PBEsol ΔSCF on r²SCAN geometries gives a W atom (bonded to 10 W at 2.64 to 3.15 Å and 1 Hf at 3.18 Å; 3.8 Å from the defect's centre; in the electrode's outer plane) at C on O's site (1.4 Å outside the electrode's outer plane) in a stack of m-HfO2(010) clad between W(110) electrode layers (remark: atoms' shifts narrowly missed their lab check; one small model of the interface; atoms move off their sites) a core-level W 4f7/2 binding energy (from the Fermi level, calibrated to one measured line) of 30.64 eV, a core-level W 4f binding-energy shift (relative to the mean line inside the electrode without the defect) of -0.45 eV, an initial-state part of the W 4f shift (relative to the mean line inside the electrode without the defect) of -0.30 eV and a final-state (screening) part of the W 4f shift (relative to the mean line inside the electrode without the defect) of -0.15 eV.